HSE06 + spin-orbit coupling run on Mg2SeS (space group P-4m2), electrons finished: 600 K Seebeck coefficient when doped to 1e+18 carriers per cubic centimeter = -410 μV K⁻¹, 600 K Seebeck coefficient when doped to 1e+19 carriers per cubic centimeter = -219 μV K⁻¹, 600 K Seebeck coefficient when doped to 1e+20 carriers per cubic centimeter = -77 μV K⁻¹
r²SCAN run on YbAuBi (space group P6_3mc) finished: ħω_max = 15 meV